{"formula": "bare W(110)", "case": "surface W atom (bonded to 10 W, and to 2 C of the adsorbate; level with the adsorbate-free surface's top heavy atom; one of 2 alike) beside intact adsorbed pyrrole, coverage 0.88 per nm²", "xc": "r2SCAN on r2SCAN+rVV10 geometries", "net Bader charge of the tungsten atom in the ground state [e]": 0.29, "Bader charge of W with the core hole (hole charge included) [e]": -0.31}